Compound & System & Functional & Remark & Result \\
\hline
dissociation of adsorbed CH3C into adsorbed CH3 and adsorbed C on the Si-terminated (112) surface of tetragonal MoSi2 & - & harmonic transition-state theory on rev-vdW-DF2 & this method missed its lab check on barriers & log10 of the forward rate constant in s⁻¹ at 200 °C -11.2; log10 of the forward rate constant in s⁻¹ at 300 °C -6.9; log10 of the forward rate constant in s⁻¹ at 400 °C -3.8 \\
amorphous indium gallium oxide with an atomic In:Ga ratio of 1:1 & O atom (bonded to 2 In and 2 Ga at 1.86 to 2.37 Å), defect-free, quenched sample 4 & r²SCAN & such values missed their lab check; a learned potential made the glass & ¹⁷O C_Q 3.08 MHz; quadrupolar asymmetry parameter η_Q 0.83 \\
reaction Si(OH)3-OH + F⁻ (Si–O cleavage, aq) & 3 further explicit waters, etchant at 1 mol/L, associative path & DLPNO-CCSD(T)/CBS//B3LYP-D4 plus ωB97M-V/SMD solvation & this method missed its lab check & Gibbs free energy of association of the separated reactants into the reactant complex at 25 °C 14.4 kJ/mol; Gibbs free energy of the first transition state (Si-F bond formation) relative to the separated reactants at 25 °C 39.5 kJ/mol; relative Gibbs energy of the intermediate adduct (25 °C, separated reactants taken as zero) 27.4 kJ/mol; free energy of the second transition state (Si–O bond breaking and 2 hydrogen transfers) with respect to the isolated reactants at 25 °C 78.6 kJ/mol; Gibbs free energy change from the separated reactants to the product complex at 25 °C 22.7 kJ/mol \\
amorphous 4:1:1 indium-gallium-zinc oxide & O atom (neighbours In at 2.10 Å (which has 5 O), In at 2.12 Å (5 O), In at 2.12 Å (5 O), In at 2.52 Å (6 O); 2.74 Å from the defect) at an O vacancy (charge +2; the missing O was bonded to 3 In and 1 Zn; nearest metals In at 2.3 Å, In at 2.4 Å, In at 2.4 Å, Zn at 2.7 Å and Ga at 3.6 Å), 1 eV broadening, energy scale calibrated to ZnO's measured peak & LAK with a full core hole on r2SCAN geometries & such values missed their lab check; a learned potential made the glass; includes a lasting rearrangement of the glass & O K-edge absorption onset at a cross section of 0.25 Mb 531.00 eV; E_centroid (O K-edge XAS, 528–548 eV) 538.25 eV; oxygen K-edge absorption peak energy (1st of 3 peaks) 533.2 eV; O K-edge absorption peak energy (2nd of 3 peaks) 538.8 eV; O K-edge photoabsorption peak location (no. 3 of 3) 542.4 eV \\